First-principles data

According to DFT-HSE06, Fe substituting for Ti in anatase TiO2 (I41/amd, #141) (charge +1, spin 3/2, about D2d symmetry, nucleus: Ti with 6 O at 1.91 to 2.01 Å, 3.8 Å from the atom with the most spin, mean of 4 alike) (remark: not checked against measurements; a lower, rearranged state exists) has a CQ(⁴⁷Ti) of 16.8 MHz and an EFG asymmetry parameter η of 0.08.